1. NbSi2 [Cmcm], (001) biaxial strain, ε = +1.2%: GGA-PBEsol density of states within about 0.2 eV of the Fermi level 0.425 states/eV per atom, energy relative to the unstrained cell 3.599 meV/atom, mean in-plane stress, positive in tension 3.254 GPa